compound, symmetry, functional, result
CrGe2F6, C2/c, r²SCAN+U+rVV10, mean Cr Bader volume 10.4 Å3; mean Ge Bader volume 17.5 Å3; mean F Bader volume 13.6 Å3
Y6FeSb2, P-62m, r²SCAN+rVV10, mean Y Bader volume 20.3 Å3; mean Fe Bader volume 38.3 Å3; mean Sb Bader volume 42.3 Å3
ScIrIn2, Cmcm, r²SCAN, mean Sc Bader volume 12.2 Å3; mean Ir Bader volume 26.1 Å3; mean In Bader volume 21.8 Å3
ordered NiSb0.5As1.5, Pm, r²SCAN, mean Ni Bader volume 12.2 Å3; mean Sb Bader volume 21.8 Å3; mean As Bader volume 19.5 Å3
K2USnTe4, P2/m, r²SCAN+rVV10, mean K Bader volume 22.6 Å3; mean U Bader volume 23.4 Å3; mean Sn Bader volume 25.9 Å3; mean Te Bader volume 48.7 Å3
ScRu2In, Fm-3m, r²SCAN, mean Sc Bader volume 9.8 Å3; mean Ru Bader volume 19.9 Å3; mean In Bader volume 15.9 Å3
Ni2PtZn4, I4/mmm, r²SCAN, mean Ni Bader volume 13.5 Å3; mean Pt Bader volume 19.0 Å3; mean Zn Bader volume 12.9 Å3
MgAgAl2, Cmcm, r²SCAN, mean Mg Bader volume 6.9 Å3; mean Ag Bader volume 33.1 Å3; mean Al Bader volume 16.5 Å3
KCu2F8, I422, r²SCAN, mean K Bader volume 19.6 Å3; mean Cu Bader volume 8.7 Å3; mean F Bader volume 15.0 Å3
La3Mg2Pt3In, Amm2, r²SCAN, mean La Bader volume 22.7 Å3; mean Mg Bader volume 7.8 Å3; mean Pt Bader volume 35.2 Å3; mean In Bader volume 24.0 Å3
BaCu2HfSe4, I222, r²SCAN+rVV10, mean Ba Bader volume 28.1 Å3; mean Cu Bader volume 16.7 Å3; mean Hf Bader volume 15.2 Å3; mean Se Bader volume 33.2 Å3
Ca4MnN4, Pnma, r²SCAN, mean Ca Bader volume 13.5 Å3; mean Mn Bader volume 14.5 Å3; mean N Bader volume 19.5 Å3